compound, case, theory, remark, trap level Et(0/-1) above EV of monoclinic HfO₂ [eV]
O interstitial near the m-HfO₂(001)/a-SiO₂ interface, "within amorphous SiO₂, 5.4 Å off interface 2, attached to 2 Si in charge state q = 0, to 2 Si in charge state q = -2", TASK, one site in one model; a metastable level in HSE06; the defect moves or rebonds away from this site; the same calculation in HSE06 missed its lab check, 1.43